Calculated properties

[r2SCAN+SOC] tetragonal GaPaMoO6 [#102]: spin-orbit-induced spin splitting in the valence band = 16 meV, spin-splitting coefficient αVB = 0.15 eV Å, conduction-band spin splitting = 0.00 meV
[HSE06] monoclinic KLiSnAs2 [#12]: calculated bandgap energy = 0.60 eV